DFT results

Zn substituting for Ta in double perovskite Sr2AlTaO6 in Fm-3m (1 in 4) was studied in PBEsol, where its lattice constant a equals 7.769 Å, its mean distance from the doped site to its 6 nearest neighbours equals 2.020 Å and its change in volume per atom equals 0.003 %. Within r2SCAN, Ca$_{Y}$ (site 2 of 3) in ordered Mg$_{0.8}$Zn$_{0.2}$Y in P4/mmm (dopant: Ca, 20%) is found to have a lattice constant a of 3.722 Å, a lattice constant c of 19.70 Å, a mean distance from the doped site to its 14 nearest neighbours of 3.616 Å and a change in volume per atom of 2.350 %. Ca$_2$Au$_3$InGa$_4$ in P$\bar{4}$m2 was studied in r2SCAN, where its lattice constant a equals 4.262 Å and its lattice constant c equals 11.40 Å. Within r2SCAN, Cu$_{Cd}$ (site 3 of 3) in ordered Cd$_{0.6}$Hg$_{0.4}$Se in R3m (dopant: Cu, 8.33%) is found to have a lattice constant a of 4.319 Å, a lattice constant c of 53.09 Å, a mean distance from the doped site to its 4 nearest neighbours of 2.434 Å and a change in volume per atom of -1.815 %.